Calculated properties

Crystal & Space group & Method & Formation energy [eV atom⁻¹] \\
\hline
orthorhombic ordered CsSnBr2.5Cl0.5 & Pmc21, No. 26 & DFT (PBEsol) & -1.37 \\
cubic Zn3Zr & Pm-3m, No. 221 & DFT (PBEsol) & -0.27 \\
cubic AlRh7 & Fm-3m, No. 225 & hybrid DFT (HSE06) & -0.34 \\
trigonal ordered Cd0.375Hg0.625S0.75Se0.25 & P3m1, No. 156 & MACE-MPA-0 (machine-learned potential) & -0.33 \\